Calculated properties

* WTe2, 2D sheet: PBEsol lowest optical phonon at the zone centre (negative if imaginary) 122.2 cm⁻¹
* CuIn2SbS2 (I-4m2): PET-MAD-S 1.6 (machine-learned potential) lowest optical phonon at the zone centre (negative if imaginary) 34.56 cm⁻¹
* ZrGeO4 (P4/mmm): rigid-ion Morse (force field) lowest optical phonon at the zone centre (negative if imaginary) -158.4 cm⁻¹
* orthorhombic FeS2, biaxially strained by +2% in the (001) plane: LDA lowest optical phonon at the zone centre (negative if imaginary) 208.1 cm⁻¹
* tetragonal Ge3Si7 (I-4m2, No. 119): GFN1-xTB (tight binding) lowest optical phonon at the zone centre (negative if imaginary) 66.05 cm⁻¹
* tetragonal Ni2HfCaC2 (P-4m2, No. 115): LDA lowest optical phonon at the zone centre (negative if imaginary) 136.4 cm⁻¹
* trigonal AlGaSeS (P3m1, No. 156), +2.4% biaxial strain parallel to (0001), zero out-of-plane strain: PBE+D3(BJ) lowest optical phonon at the zone centre (negative if imaginary) 21.65 cm⁻¹
* rhombohedral GaTlTe2 (R-3m, No. 166): PET-OMAD-S (machine-learned potential) lowest optical phonon at the zone centre (negative if imaginary) 54.15 cm⁻¹
* In2AlP2As (P3m1): PET-MAD-S 1.6 (machine-learned potential) lowest optical phonon at the zone centre (negative if imaginary) 47.72 cm⁻¹
* cubic BiRbO3 (Pm-3m, No. 221): PET-OMAD-S (machine-learned potential) lowest optical phonon at the zone centre (negative if imaginary) 103.3 cm⁻¹
* InGaO3 (R-3), -1% biaxial strain in the (0001) plane: SevenNet-l3i5+D3(BJ) (machine-learned potential) lowest optical phonon at the zone centre (negative if imaginary) 132.1 cm⁻¹
* rhombohedral Ag5NI2 (R-3m, No. 166): PET-OMat-S (machine-learned potential) lowest optical phonon at the zone centre (negative if imaginary) -151.6 cm⁻¹
* trigonal AlIn2As2Sb (P3m1, No. 156), at p = 4 GPa: PBEsol lowest optical phonon at the zone centre (negative if imaginary) 25.34 cm⁻¹
* W2MnSi (Fm-3m): MACE-MPA-0 (machine-learned potential) (remark: not the ground state) lowest optical phonon at the zone centre (negative if imaginary) -110.6 cm⁻¹
* zinc-blende SiGe, biaxially strained by -1.6% in the (110) plane: PBEsol lowest optical phonon at the zone centre (negative if imaginary) 412.2 cm⁻¹
* trigonal SnGe2SiO8 (P3, No. 143): SevenNet-0 (machine-learned potential) lowest optical phonon at the zone centre (negative if imaginary) -83.83 cm⁻¹
* PbCl2-type SrF2, [001]–[010] shear strain: +3.6%: PBE lowest optical phonon at the zone centre (negative if imaginary) 52.65 cm⁻¹, mean electronic relative permittivity 2.368, long-wavelength refractive index (mean over directions) 1.539; vs lab value: unstrained SrF2 (Pnma): refractive index = 1.482 (at 589 nm, 9-coordinate polymorph); unstrained SrF2 (fluorite, Fm-3m): electronic permittivity = 2.08
* trigonal NbBaAsO6 (P312, No. 149): PBE lowest optical phonon at the zone centre (negative if imaginary) 38.64 cm⁻¹, mean electronic relative permittivity 4.077, long-wavelength refractive index (mean over directions) 2.019, birefringence (extraordinary less ordinary index) -0.316
* orthorhombic Al4Cu3Ag3La2 (Amm2, No. 38): PET-OMAD-S (machine-learned potential) lowest optical phonon at the zone centre (negative if imaginary) 64.35 cm⁻¹
* HfZrO4 (P21/m), on the lattice of HfTiO4: r2SCAN lowest optical phonon at the zone centre (negative if imaginary) 46.22 cm⁻¹, mean electronic relative permittivity 3.138, long-wavelength refractive index (mean over directions) 1.772
* tetragonal In2AsSb (P-4m2, No. 115): RPBE lowest optical phonon at the zone centre (negative if imaginary) 44.80 cm⁻¹
* PbMgSb4O12 (P-31m): SevenNet-l3i5 (machine-learned potential) lowest optical phonon at the zone centre (negative if imaginary) 60.28 cm⁻¹
* KCuTiN2 (P-4m2), +1% biaxial strain in the (001) plane, other dimensions held: LDA lowest optical phonon at the zone centre (negative if imaginary) 98.49 cm⁻¹
* rhombohedral HfSi4C5 (R3m, No. 160): PET-OMat-S (machine-learned potential) lowest optical phonon at the zone centre (negative if imaginary) 54.20 cm⁻¹
* rhombohedral GaIn3SbP3 (R3m, No. 160), -1.5% biaxial strain parallel to (0001), zero out-of-plane strain: LDA lowest optical phonon at the zone centre (negative if imaginary) 49.84 cm⁻¹
* wurtzite GaAs (P63mc), +2.4% uniaxial strain along [0001]: AM05 lowest optical phonon at the zone centre (negative if imaginary) 58.78 cm⁻¹
* hexagonal CoRe6Mo (P-6m2, No. 187): MACE-MPA-0 (machine-learned potential) lowest optical phonon at the zone centre (negative if imaginary) 78.57 cm⁻¹
* ScInGa2O6 (P-3m1): PBE lowest optical phonon at the zone centre (negative if imaginary) 92.56 cm⁻¹
* trigonal YLaO3 (P3m1, No. 156): PET-MAD-S 1.6 (machine-learned potential) lowest optical phonon at the zone centre (negative if imaginary) 106.8 cm⁻¹
* hexagonal ZrN (P63/mmc, No. 194), +1% axial strain in the [0001] direction: r2SCAN lowest optical phonon at the zone centre (negative if imaginary) 170.8 cm⁻¹
* orthorhombic Al4Cu2Co3Nb3 (C222, No. 21): MACE-MPA-0 (machine-learned potential) lowest optical phonon at the zone centre (negative if imaginary) -67.76 cm⁻¹
* monoclinic SnGe2Si3N8 (Pm, No. 6), at p = 15 GPa: PBEsol lowest optical phonon at the zone centre (negative if imaginary) 44.32 cm⁻¹, mean electronic relative permittivity 5.174, long-wavelength refractive index (mean over directions) 2.275